DFT results

Q: What does HISS + one-dimensional multiphonon theory with HSE06 coupling give for the point defect Mg_Sc in cubic scandium oxide (Ia-3) (at the Sc site with 6 O neighbors (average distance 2.12 Å), spin moment 1 μB in the 0 charge state and 0 μB in the -1 charge state, with the 0 charge state in a metastable structure) (remark: the same atoms are lower as another defect; from an extrapolated curve; near or past the s-wave limit, so it only shows fast capture; such values missed their lab check badly, and real capture can be far faster)?
A: The direct MPE hole capture cross section at 300 K (initial charge -1) is 2.2e-13 cm².

Q: What does DFT (r2SCAN) give for Sb on Ta's site in amorphous Ta4N (mean over sites) (remark: not checked against measurements; a learned potential made the glass; other atoms move most in some hops; some hops differ from the host atom's; only 2 sites gave a value; sites were chosen for an easy hop of the host's atom)?
A: The activation energy of the vacancy hop relative to that of Ta itself (difference in barriers minus vacancy binding) is 0.15 eV.

Q: What does DFT (r2SCAN) give for F diffusion along the Σ5 (210)[001] symmetric tilt grain boundary in bcc Mo (remark: this method missed its lab check)?
A: The substitutional F energy relative to the most stable F site there is 0.00 eV and the energy of interstitial F above the most favourable F configuration there is 0.01 eV.

Task: estimate the DFT (r2SCAN) result for the point defect C_Se in Zn4SeS3 (P-43m) (ordered alloy).
Answer: Q_Bader(C), q = +4 -0.55 e, Q_Bader(C), q = +3 -0.53 e, Q_Bader(C), q = +2 -0.79 e, Q_Bader(C), q = 0 -1.02 e, Q_Bader(C), q = -1 -1.22 e and Q_Bader(C), q = -2 -1.39 e